Calculated properties

Compound	Space group	Method	Remark	ΔHf [eV atom⁻¹]	expt.
Lu3CP	Cmcm	BLYP	doubtful: it includes the strain energy of another functional's geometry	-0.8	-
SnC (tin carbide)	R3m	LDA	doubtful: it includes the strain energy of another functional's geometry	0.8	-
SnAg3Au3In5	P3m1	AM05	doubtful: it includes the strain energy of another functional's geometry	-0.1	-
Fe2NiPt	P4/mmm	LDA	-	-0.1	-
CdSnO2	Pmn21	revTPSS	doubtful: it includes the strain energy of another functional's geometry	-1.1	-
FeMnAl2	P4/mmm	SevenNet-0 (machine-learned potential)	-	-0.3	-
coesite (SiO2)	C2/c	r2SCAN	-	-3.0	formation enthalpy -907.6 kJ/mol (coesite, 298 K)
Mg3Bi2S2Cl8	C2/m	SevenNet-l3i5+D3(BJ) (machine-learned potential)	-	-1.3	-